First-principles data

DD-PBE0 on HSE06 geometries gives a N vacancy defect complexed with S incorporated on the N sublattice in wurtzite aluminum nitride [P63mc, No. 186] (charge +1, spin 1/2, about C1 symmetry, nucleus: N with 4 Al at 1.87 to 1.89 Å, 4.52 Å from the atom with the most spin) a ¹⁴N Fermi contact hyperfine constant of 18.9 MHz, a ¹⁴N anisotropic hyperfine constant b (A∥ = a + 2b) of 2.32 MHz, a quadrupolar coupling constant CQ for nitrogen-14 of 0.06 MHz and a net unpaired spin inside the atomic Voronoi polyhedron of 0.050 electrons.